DFT results

## KLaHf2O6 in P4/mmm, tetragonal
PBE0@PBE results
calculated minimum vertical band gap: 6.136 eV